{"compound": "the gas-phase dissociation W(CO)5(py) → W(CO)5 + pyridine", "system": "py: pyridine", "method": "B2GP-PLYP-D3(BJ)//ωB97X-D3(BJ)", "remark": "not checked against measurements", "BDE at 0 K [eV]": 1.84}
{"compound": "the gas-phase dissociation SiMe3(hfac) → SiMe2(hfac) + CH3", "system": "hfac: hexafluoroacetylacetonato", "method": "B2GP-PLYP-D3(BJ)//ωB97X-D3(BJ)", "remark": "not checked against measurements", "BDE at 0 K [eV]": 1.52}